First-principles data

| Crystal | Space group | Theory | Result |
|---|---|---|---|
| tetragonal Pd12ZnSb3 | P4/mmm, #123 | r2SCAN | volume per atom 15.8 Å3/atom |
| tetragonal Tl2Ba4Cu2HgO10 | I4/mmm, #139 | r2SCAN | incompressibility 76 GPa |
| triclinic CoNb3(PO4)6 | P1, #1 | r2SCAN+U | 3d-projected electron count per Co site in the occupied bands 6.7; centre of gravity of the occupied Co 3d states with respect to the top of the valence band -4.62 eV; 4d-projected electron count per Nb site in the occupied bands 2.5; centre of gravity of the occupied Nb 4d states with respect to the top of the valence band -4.68 eV; 3p-projected electron count per P site in the occupied bands 1.0; centre of gravity of the occupied P 3p states with respect to the top of the valence band -5.18 eV |
| orthorhombic TiGeSi | Fdd2, #43 | r2SCAN | small-sphere absorption in water over the 400–700 nm range 10 μm²/μm³; small-sphere absorption in water over the 700–1350 nm range 5.3 μm²/μm³ |
| Na2Co2MnO6 | C2/m | HSE06 | theoretical Eg^dir 3.76 eV |
| monoclinic Cu2Ga2Te3S | C2, #5 | r2SCAN+rVV10 | elastic modulus c44 39.8 GPa; elastic modulus c55 27.5 GPa; elastic modulus c66 42.8 GPa; elastic modulus c15 -10.8 GPa; elastic modulus c25 0.9 GPa; elastic modulus c35 10.1 GPa |
| orthorhombic RhAl6 | Cmcm, #63 | r2SCAN | volume per atom 15.5 Å3/atom |
| HfPt6Al | P4/mmm | r2SCAN | 5d-projected local density of states at the Fermi level per eV per hafnium atom 0.16; 5d-projected local density of states at the Fermi level per eV per platinum atom 0.53; 3p-projected local density of states at the Fermi level per eV per aluminum atom 0.13 |
| tetragonal Zr2FeCo | P4/mmm, #123 | r2SCAN | 4d-projected local density of states at the Fermi level per eV per zirconium atom 0.41; 3d-projected local density of states at the Fermi level per eV per iron atom 0.45; 3d-projected local density of states at the Fermi level per eV per cobalt atom 0.22 |
| Ti2NiAs | P21/m | r2SCAN | shear modulus μ 81.2 GPa; modulus of elasticity in tension 208 GPa; Poisson's ratio σ 0.28; ρ 6.42 g cm⁻³; bulk modulus −V(∂P/∂V) 157 GPa; elastic anisotropy index Aᵁ 0.64 |
| monoclinic PrPmO2(O2) | Cm, #8 | r2SCAN | electron m* at 13° relative to the a–b plane normal 2.2 m_e; electron effective mass perpendicular to that direction 0.72 m_e |
| tetragonal CaRhGeSi2 | I4mm, #107 | r2SCAN | theoretical electronic band gap 0.00 eV |